Calculated properties

Q: What does SevenNet-l3i5 (machine-learned potential) give for GdZnPb (No. 194) (remark: doubtful: it relaxed to a cell whose proportions differ from the given one's by over 8%)?
A: The ΔHf is -0.36 eV atom⁻¹.